[r2SCANh] PbLu15W7TcO48 (P1): atomic volume = 12.0 Å^3/atom
[r2SCAN meta-GGA] Sc4HfN5 (I4/mmm): atomic volume = 11.4 Å^3/atom
[r2SCAN meta-GGA] Li11Mg6Al15As4Se8S20 (P-42m): atomic volume = 21.6 Å^3/atom
[r2SCAN meta-GGA] SiAs (P63/mmc): atomic volume = 23.9 Å^3/atom
[r2SCAN meta-GGA] Zr8O2N3 (C2/m): atomic volume = 14.8 Å^3/atom
[r2SCAN meta-GGA] MgBr2 (P-31m): atomic volume = 25.9 Å^3/atom
[r2SCAN meta-GGA] Ba3Sr3Sc2Ir2O12 (R32): atomic volume = 14.6 Å^3/atom
[r2SCAN meta-GGA] chalcopyrite-type CuPN2: atomic volume = 9.5 Å^3/atom
[r2SCAN meta-GGA] CsGaSe2 (C2/c): atomic volume = 35.0 Å^3/atom
[rev-vdW-DF2] PdXe35 (P-6m2): atomic volume = 58.4 Å^3/atom
[HSE06 hybrid DFT] ScZnPO (R-3m): atomic volume = 14.8 Å^3/atom
[r2SCAN meta-GGA] Li6Ba8Mg2NF23 (Pmmn): atomic volume = 13.0 Å^3/atom
[HSE06 hybrid DFT] GeSi11As (Cm): atomic volume = 20.6 Å^3/atom
[r2SCANh] Ti4Sn14IrSbO40 (P-1): atomic volume = 11.6 Å^3/atom
[r2SCAN meta-GGA] La2InAlO6 (P21/c): atomic volume = 12.5 Å^3/atom
[r2SCAN meta-GGA] BaSiH4 (Pnma): atomic volume = 14.5 Å^3/atom
[r2SCAN meta-GGA] Zr2TiGeO8 (I-4): atomic volume = 10.6 Å^3/atom
[HSEsol] Ca3TeSeS (Imm2): atomic volume = 26.4 Å^3/atom
[r2SCAN+rVV10] CsPt3In5Ga (Pmmn): atomic volume = 25.1 Å^3/atom
[r2SCANh] Zn8Ta7O24(NSO3) (Pm): atomic volume = 13.1 Å^3/atom
[r2SCAN meta-GGA] HfTi2Mo3C6 (P6322): atomic volume = 10.5 Å^3/atom
[r2SCAN meta-GGA] Hf2PbN (P63/mmc): atomic volume = 17.2 Å^3/atom
[r2SCAN+rVV10] In3AsTe3 (Cm): atomic volume = 33.5 Å^3/atom
[r2SCAN meta-GGA] Co2GeAs3 (P21): atomic volume = 15.2 Å^3/atom